Calculated properties

1. Fe substituting for Ga near the a-Al2O3/a-InGa3Zn2O8 interface, 0.4 Å into the amorphous InGa3Zn2O8 from interface 1, at a site bonded to 4 O, Fermi level at the VBM of amorphous InGa3Zn2O8, against bcc Fe and α-Ga: HISS (remark: one site in one model; includes a wider rearrangement of the stack; not converged with the cell's size; an unsure charge correction; a hybrid's energy for a metal is a doubtful reference; not checked against measurements) formation energy (charge +3) -4.08 eV, formation energy (charge +2) -3.09 eV, formation energy (charge +1) -1.84 eV
2. single As vacancy near where Al2O3 meets the Ga-terminated (001) face of GaAs, 1.7 Å into the GaAs from interface 1, the upper cation-terminated (001) face of GaAs against Al2O3, at a site bonded to 4 Ga, Fermi level at the VBM of GaAs, against grey As: r2SCAN (remark: one site in one model; the defect moves or rebonds away from this site; includes a wider rearrangement of the stack; not converged with the cell's size; not checked against measurements) formation energy (charge +3) 3.46 eV, formation energy (charge +2) 2.67 eV
3. Ge(111) saturated with one H on every outermost Ge atom, reaction Ge-H* + AlMe3 → Ge-AlMe2* + CH4 (ligand exchange on a hydrogen-ended surface), cell cross-section 1.25 nm² parallel to the surface: transition-state theory on HSE06-D3(BJ)//r2SCAN+rVV10 (remark: not checked against measurements) log10 of the rate constant of crossing the barrier in s⁻¹ (from the adsorbed state, 300 °C) 4.1, log10 of the rate constant of crossing the barrier in s⁻¹ (from the adsorbed state, 400 °C) 5.3
4. rhombohedral MoS2, Li interstitial: r2SCAN+rVV10 with HSE06 band edges (remark: a lower state may be missing) highest stable charge 1 e, lowest stable charge 0.00 e
5. amorphous In-Ga-Zn-O (In:Ga:Zn = 2:3:1), O atom (bonded to 2 In, 1 Ga and 1 Zn; to 1 In, 1 Ga and 1 Zn without the defect; 3.74 Å from the defect) at interstitial H (charge -1; as a hydroxyl; nearest metals Zn at 2.4 Å, In at 2.5 Å, In at 2.5 Å, Ga at 2.7 Å and Ga at 2.7 Å): r2SCAN (remark: not checked against measurements; a learned potential made the glass; metals trap two of the electrons, and in HSE06 such forms are almost never as stable as charge +1; without the cell's charged background, about 0.2 eV higher per unit of positive charge; with the core hole its sign may differ) initial-state O 1s binding-energy shift (relative to its element's mean in the defect-free film) 0.31 eV, initial-state O 1s binding-energy shift (relative to the same atom without the defect) 0.14 eV
6. Ca/Nb co-doped rocksalt GaN with 33.3% Ca and 16.7% Nb on the cation sites, cell and ions relaxed to zero stress, single Ga24Ca16Nb8N48 SQS cell: LDA (remark: the same calculation in r2SCAN+rVV10 missed its lab check) energy relative to the wurtzite phase 84.3 meV per formula unit
7. gaseous RhCp(OH2), name: aqua(cyclopentadienyl)rhodium: binary-encounter-Bethe (BEB) theory on G0W0 levels//ωB97X-D3(BJ) (remark: not checked against measurements) peak total electron-impact ionization cross section 24.6 Å², electron energy at the peak of the ionization cross section 70 eV
8. wurtzite GaN (P63mc), complex of Fe substituting for Ga and Si substituting for Ga, energetically preferred configuration in each charge state: r2SCAN (remark: not checked against measurements) relaxation volume (charge +1, Fermi level at the valence band top) -3.9 Å³, relaxation volume (charge +1, Fermi level at the conduction band bottom) 1.8 Å³, slope of the formation energy with tensile biaxial strain in the (001) plane (charge +1, Fermi level at the valence band top) 35 meV/%, slope of the formation energy with tensile strain under uniaxial stress along [100] (charge +1, Fermi level at the valence band top, minimum over orientations) 4 meV/%, slope of the formation energy with tensile strain under uniaxial stress along [100] (charge +1, Fermi level at the valence band top, maximum over orientations) 16 meV/%
9. zinc-blende Si0.5Ge0.5, vanadium interstitial, an ordered alloy, charge 0, spin 1/2, about C3v symmetry, nucleus: Si with 4 Ge at 2.39 to 2.40 Å, 4.6 Å from the atom with the most spin, mean of 6 alike: PBEsol on HSE06 geometries (remark: the ground state is unsure; the isotropic part lacks core polarization) isotropic ²⁹Si hyperfine coupling a 6.59 MHz, axial ²⁹Si hyperfine coupling b (A∥ = a + 2b) 0.21 MHz
10. transition state of the gas-phase ligand exchange Ni(acac)2 + SiH(CH3)3 → NiH(acac) + Si(CH3)3(OC(CH3)(CHC(CH3)(O))), triplet path; acac: acetylacetonate: ωB97X-D3(BJ) Si-O distance (forming bond) 1.91 Å, Si-O Mayer bond order (forming bond) 0.53
11. WC (P-6m2), Os substituting for W: optB86b-vdW on r2SCAN geometries (remark: not checked against measurements) solution energy (against bulk Os and bulk W) 1.10 eV
12. α-Al2O3 (R-3c), C on Al's site next to Mg on Al's site, charge -1, spin 1/2, about C1 symmetry, nucleus: Al with 6 O at 1.76 to 2.08 Å, 2.9 Å from the atom with the most spin: HSE06 (remark: the isotropic part lacks core polarization) isotropic ²⁷Al hyperfine coupling a 14.4 MHz, axial ²⁷Al hyperfine coupling b (A∥ = a + 2b) 1.56 MHz
13. ordered Hf0.5Zr0.5O2 (Pc), Au substituting for Hf, polar orthorhombic phase, Hf and Zr in alternate (001) planes, charge -2, spin 1/2, about C1 symmetry, nucleus: O with 2 Zr at 2.10 to 2.30 Å and 2 Hf at 2.15 to 2.23 Å, 4.46 Å from the atom with the most spin: DD-PBE0 on HSE06 geometries isotropic ¹⁷O hyperfine coupling a -3.71 MHz, axial ¹⁷O hyperfine coupling b (A∥ = a + 2b) -1.46 MHz, quadrupole coupling eQVzz/h of ¹⁷O -1.43 MHz, net spin on the atom (in its Voronoi cell) 0.009 electrons
14. amorphous In-Ga oxide (In:Ga = 2:1), In atom (bonded to 5 O at 2.05 to 2.29 Å), defect-free, quenched sample 8: HSE06 on r2SCAN geometries (remark: such values missed their lab check, which had only other elements; a learned potential made the glass) quadrupole coupling C_Q of ¹¹⁵In -265 MHz
15. a single Mg adatom at a close-packed step of Cu(100): transition-state theory on r2SCAN+rVV10 (remark: this method missed its lab check on barriers) rate per path of hopping on the terrace (25 °C) 3.4e+07 s⁻¹, rate per path of hopping on the terrace (100 °C) 3.6e+08 s⁻¹, rate per path of hopping on the terrace (250 °C) 5.2e+09 s⁻¹, rate per path of hopping on the terrace (400 °C) 2.3e+10 s⁻¹
16. C-type Y2O3, Ni substituting for Y, Y site surrounded by 6 O atoms averaging 2.28 Å away, m_tot(q = 0) = 1 μB, m_tot(q = -1) = 2 μB: HISS (remark: such barriers missed their lab check, and real ones can be far lower) classical capture barrier from the configuration-coordinate curves (electron capture at charge 0) 1.49 eV, Marcus capture barrier (electron capture at charge 0) 2.08 eV